Computed values

| Compound | Symmetry | System | Functional | Remark | Result |
|---|---|---|---|---|---|
| AuGaS2 | Cc | self-trapped hole | r²SCAN | no self-trapped carrier was found | self-trapping energy EST 0.00 eV |
| zinc-blende ZnS | - | indium diffusing interstitially, triply positive | RPA+ on r²SCAN's orbitals | In r2SCAN a form with the displaced host atom further from the guest, or the host further rearranged, lies up to 0.3 eV below the lowest compact form; this method missed its lab check | migration energy for three-dimensional diffusion 1.58 eV |
| CaAu2Si2 | I4/mmm, #139 | (103) face, outermost layer Au, subsurface Si | r²SCAN | - | workfunction 4.22 eV |
| Ag2HgI4 | P-42m, #111 | mercury antisite on the silver site (Hg_Ag), in equilibrium with the phases into which the crystal would decompose | r²SCAN+rVV10 with HSE06 band edges | further charges may be stable | formation energy (EF = Eg/2) 0.29 eV |
| BaMoO4 | C2/m, #12 | (010) face, outermost layer half a plane of O, subsurface Ba, Mo (out of MoO2), 2 O (out of MoO2), half a plane of O and Ba2Mo2O4, from the bulk band edges | HSE | - | EA 2.63 eV |
| orthorhombic-I HfO2 | Pbca | neutral O vacancy, site 8c at 0.0 0.02 0.74, O-rich | r²SCAN | - | formation energy E_f 6.56 eV |
| half-Heusler ZrNiSn | F-43m | In on Sn's site, in the growth that favours it most | r²SCAN with HSE06 band edges | - | formation energy (charge 0, Fermi level at VBM) 0.54 eV; formation energy (charge -1, Fermi level at VBM) 0.57 eV |
| Zr2MoO6 | P-1, #2 | (201) face, outermost layer Zr2MoO6, subsurface Zr2MoO6 | r²SCAN+U | - | E_surf 1.86 J/m2 |